Computed values

## NaCrSe2 [#166]
r2SCAN+rVV10 results
density: 4.74 g/cm³
energy above competing phases: -100 meV/atom
cohesive energy: 3.67 eV/atom

## Sc6CoNi2 [#140], face: (0 0 1)
DFT-r2SCAN results
surface energy of the lowest termination of (001): 1.17 J/m²
work function of the lowest termination of (001): 3.31 eV